formula  symmetry  system  functional  result
(110) Zr4VCN4 surface  I4mm  4.5 Å film  DFT (r2SCAN)  average nearest-neighbour interatomic distance 2.145 Å; film thickness (nucleus to nucleus) 2.246 Å; min. internuclear distance 2.041 Å
enargite-type Cu3PS4  -  -  hybrid DFT (HSE06)  calculated largest gap near E_F 2.280 eV; calculated highest occupied to lowest unoccupied eigenvalue gap 2.280 eV
LaIrAl6  P4/mmm  Al-site Ge (Ge_Al) (9-fold site), 1 in 24  DFT (r2SCAN)  lattice parameter a 4.292 Å; c 8.409 Å; average bond length at the dopant site (9 nearest neighbors) 2.830 Å; lattice volume change on a per-atom basis -0.111 %
(001) Hf4AuS8 surface  F-43m  15.6 Å film  hybrid DFT (HSE06)  work function Φ 4.3 eV